First-principles data

SrCd2PbTeSe3 (space group Pm) | hybrid DFT (HSE06) | volume 32 Å³ per atom
NaHSe (space group I4mm) | rev-vdW-DF2 (remark: doubtful: two programs disagree under rev-vdW-DF2) | lowest optical phonon at the zone centre (negative if imaginary) -166.2 cm⁻¹
Ta3NbAs4P4 (space group P1) | PET-MAD-S 1.6 (machine-learned potential) | bulk modulus 133 GPa
In2GaAlAs2P2 (space group Cm) | hybrid DFT (HSE06) | highest zone-centre vibration of the computed cell 402.2 cm⁻¹ | energy of mixing from In2GaAlAs4 and In2GaAlP4 in the Cm structure 5.101 meV/atom